We ran PET-OMat-S (machine-learned potential) on Zr₂VRh₃ (space group Immm, #71) (remark: without LO-TO splitting) and found that its maximum zone-center phonon frequency (no LO-TO splitting) is 242 1/cm. We ran PBEsol on Pb2HfSe4 (space group I4/mmm) and found that its V/N is 28.1 A^3/atom. We ran vdW-DF2 on Ni₄CuAgIn₆ (space group P2/m, #10) and found that its DOS within ~0.4 eV of E_F is 0.459 states/eV per atom. We ran MACE-MPA-0 (machine-learned potential) on La₂RhCd₄Ge₂ (space group I4/mmm, #139) and found that its Hill shear modulus is 27.37 GPa, its isotropic Young's modulus in the Voigt–Reuss–Hill (VRH) scheme is 69.86 GPa, its second-order elastic constant C11 is 94.21 GPa, its second-order elastic constant C12 is 39.16 GPa, its second-order elastic constant C13 is 34.89 GPa and its second-order elastic constant C33 is 68.95 GPa. We ran PBEsol on Ni2CoCuIn2 (space group P3m1) (-1.5% biaxial strain in the (0001) plane) and found that its DOS within ~0.2 eV of E_F is 0.644 states/eV per atom, its DOS spin polarization near E_F is -7.93 %, its largest atomic spin magnetic moment is 0.606 μ_B, its strain-induced change in total energy is 6.986 meV/atom and its mean in-plane stress σ_∥ (positive = tensile) is -5.026 GPa. We ran PBEsol on Sc₃VHf₃N₈ (space group R-3m, #166) and found that its DOS within ~0.4 eV of E_F is 0.328 states/eV per atom. When Zr₄GaSiC₂ (space group P-6m2, #187) (+1.2% biaxial strain in the (10-10) plane) is calculated with BEEF-vdW, the theoretical band gap is 0.00 eV. We ran BEEF-vdW on Pt₆CoSi₇ (space group P4/mmm, #123) and found that its theoretical band gap is 0.00 eV. When NiAgCuAl (space group Pmmm, #47) (+3% biaxial strain in the (001) plane, other dimensions held) is calculated with PBEsol, the DOS within ~0.2 eV of E_F is 0.453 states/eV per atom, the Fermi velocity averaged over the Fermi surface is 5.657 10⁵ m/s, the strain-induced change in total energy is 22.91 meV/atom and the mean in-plane stress σ_∥ (positive = tensile) is 8.825 GPa. We ran HSE06 on EuAg (space group Pnma, #62) and found that its compression modulus is 28 GPa. When MoFe₂Pt₃ (space group P4/mmm, #123) (-2.4% biaxial strain in the (001) plane) is calculated with PBEsol+SOC, the DOS within ~0.2 eV of E_F is 0.707 states/eV per atom, the largest atomic spin magnetic moment is 2.784 μ_B and the largest magnitude of the atomic orbital moment μ_L is 0.071 μ_B. When TaNbMo12 (space group R-3) (+1.5% biaxial strain in the (0001) plane) is calculated with r2SCAN+SOC, the DOS within ~0.4 eV of E_F is 0.520 states/eV per atom. When Al4ZrHfO10 (space group Amm2) is calculated with r²SCAN, the hole effective mass m_h* harmonically averaged over directions is 1.138 m_0. When MgHf2Ni9 (space group P4/mmm) is calculated with PBEsol+DMFT, the theoretical band gap is 0.00 eV. We ran PBEsol on BaSeF₆ (space group C2, #5) and found that its mean distance d_avg of the 4 nearest atoms from the Se site is 1.886 Å. We ran PBEsol on LiSc₂CSn (space group P4/mmm, #123) and found that its 589 nm reflectivity is 42.43 %, its refractive index at 589 nm is 2.647, its absorption index k at 589 nm is 2.256, its refractive index at 193 nm is 1.393 and its absorption index k at 193 nm is 1.521.